compound; space group; theory; remark; result
AsS2; #4; HSE06 with spin–orbit coupling; -; intrinsic Seebeck coefficient at 900 K with DOS scattering -544 μV K⁻¹
Cu2BaS2; #139; HSE06 with spin–orbit coupling; -; intrinsic Seebeck coefficient at 900 K with DOS scattering -810 μV K⁻¹
Ba4Bi2O; I4mm; r2SCAN with spin–orbit coupling; The undoped crystal's own electrons and holes change the coefficient by 10 μV/K or more up to 10¹⁸ per cm³ at 600 K and up to 10¹⁹ at 900 K, and the second set's often at heavier doping and lower temperature too. Those values hang on the gap, and on giving electrons and holes the same relaxation time. r2SCAN usually makes a gap too narrow. HSE06 gives these bands a gap of 0.49 eV; "intrinsic Seebeck coefficient at 300 K with DOS scattering 19 μV K⁻¹; intrinsic Seebeck coefficient at 600 K with DOS scattering 8 μV K⁻¹"
BiScTe3; R3m; HSE06 with spin–orbit coupling; -; intrinsic Seebeck coefficient at 900 K with DOS scattering 8 μV K⁻¹
In7Te10; R32; r2SCAN with spin–orbit coupling; The undoped crystal's own electrons and holes change the coefficient by 10 μV/K or more up to 10¹⁸ per cm³ at 900 K, and the second set's often at heavier doping and lower temperature too. Those values hang on the gap, and on giving electrons and holes the same relaxation time. r2SCAN usually makes a gap too narrow. In the DFT code and without spin-orbit coupling, HSE06 gives these bands a gap of 1.72 eV; "intrinsic Seebeck coefficient at 600 K with DOS scattering -401 μV K⁻¹; intrinsic Seebeck coefficient at 900 K with DOS scattering -160 μV K⁻¹"
Nb3SnS6; #193; HSE06 with spin–orbit coupling; -; "intrinsic Seebeck coefficient at 300 K with DOS scattering 0 μV K⁻¹; intrinsic Seebeck coefficient at 900 K with DOS scattering -2 μV K⁻¹"
BaCaMgP2; Cmc21; HSE06 with spin–orbit coupling; -; intrinsic Seebeck coefficient at 600 K with DOS scattering -627 μV K⁻¹
tritin tetroxide; #55; HSE06 with spin–orbit coupling; -; intrinsic Seebeck coefficient at 900 K with DOS scattering -72 μV K⁻¹
La2Li2Si3; #63; r2SCAN with spin–orbit coupling; The undoped crystal's own electrons and holes change the coefficient by 10 μV/K or more up to 10²⁰ per cm³ at 300 K, up to 10²¹ at 600 K and up to 10²¹ at 900 K, and the second set's often at heavier doping and lower temperature too. Those values, of which some even have their sign reversed, hang on the overlap, and on giving electrons and holes the same relaxation time. r2SCAN can close a real gap; "intrinsic Seebeck coefficient at 300 K with DOS scattering 12 μV K⁻¹; intrinsic Seebeck coefficient at 600 K with DOS scattering 16 μV K⁻¹"
ZnK4As2; #166; r2SCAN with spin–orbit coupling; The undoped crystal's own electrons and holes change the coefficient by 10 μV/K or more up to 10¹⁸ per cm³ at 900 K, and the second set's often at heavier doping and lower temperature too. Those values hang on the gap, and on giving electrons and holes the same relaxation time. r2SCAN usually makes a gap too narrow. HSE06 gives these bands a gap of 1.41 eV; intrinsic Seebeck coefficient at 600 K with DOS scattering -908 μV K⁻¹
SnScSe3; #36; r2SCAN with spin–orbit coupling; The undoped crystal's own electrons and holes change the coefficient by 10 μV/K or more up to 10²¹ per cm³ at 300 K, up to 10²¹ at 600 K and up to 10²¹ at 900 K, and the second set's often at heavier doping and lower temperature too. Those values, of which some even have their sign reversed, hang on the overlap, and on giving electrons and holes the same relaxation time. r2SCAN can close a real gap. HSE06 gives these bands no gap; "intrinsic Seebeck coefficient at 300 K with DOS scattering 0 μV K⁻¹; intrinsic Seebeck coefficient at 600 K with DOS scattering -1 μV K⁻¹; intrinsic Seebeck coefficient at 900 K with DOS scattering -4 μV K⁻¹"
Sn2AgYSe4; #10; r2SCAN with spin–orbit coupling; The undoped crystal's own electrons and holes change the coefficient by 10 μV/K or more up to 10¹⁸ per cm³ at 600 K and up to 10¹⁹ at 900 K, and the second set's often at heavier doping and lower temperature too. Those values hang on the gap, and on giving electrons and holes the same relaxation time. r2SCAN usually makes a gap too narrow. HSE06 gives these bands a gap of 0.90 eV; intrinsic Seebeck coefficient at 600 K with DOS scattering 9 μV K⁻¹
Ga2Ba3Sb4; #12; HSE06 with spin–orbit coupling; -; intrinsic Seebeck coefficient at 300 K with DOS scattering -8 μV K⁻¹
Hf2N2Se; P63/mmc; HSE06 with spin–orbit coupling; -; "intrinsic Seebeck coefficient at 600 K with DOS scattering -460 μV K⁻¹; intrinsic Seebeck coefficient at 900 K with DOS scattering -378 μV K⁻¹"
TlP5; Pmc21; r2SCAN with spin–orbit coupling; The undoped crystal's own electrons and holes change the coefficient by 10 μV/K or more up to 10¹⁸ per cm³ at 900 K, and the second set's often at heavier doping and lower temperature too. Those values hang on the gap, and on giving electrons and holes the same relaxation time. r2SCAN usually makes a gap too narrow. HSE06 gives these bands a gap of 1.67 eV; intrinsic Seebeck coefficient at 600 K with DOS scattering -822 μV K⁻¹
Ba3Te2Se; #164; HSE06 with spin–orbit coupling; -; intrinsic Seebeck coefficient at 900 K with DOS scattering -448 μV K⁻¹